{"formula": "cristobalite-type BAsO4", "sg": "I-4", "case": "Be_B center", "xc": "r²SCAN with HSE06 band edges", "remark": "further charges may be stable", "unpaired electrons (charge 0)": 1, "unpaired electrons (charge -1)": 0.00}
{"formula": "InSbS3", "sg": "Pnma", "xc": "r²SCAN+rVV10", "volume [Å³/atom]": 24}
{"formula": "MgSn2O3", "sg": "Pnma", "case": "interstitial Sn", "xc": "DFT-HSE06", "remark": "further charges may be stable", "transition level above valence band (+2/0) [eV]": 0.84, "transition level below conduction band (+2/0) [eV]": 0.78}
{"formula": "4H-SiC", "case": "Vac_C center, on the 2a site, fractional coordinates 0, 0, 0.19", "xc": "r²SCAN with HSE06 band edges", "transition level above valence band (+2/+1) [eV]": 1.68, "transition level below conduction band (+2/+1) [eV]": 1.46, "transition level above valence band (+1/0) [eV]": 1.93, "transition level below conduction band (+1/0) [eV]": 1.21, "transition level above valence band (0/-1) [eV]": 2.79, "transition level below conduction band (0/-1) [eV]": 0.35}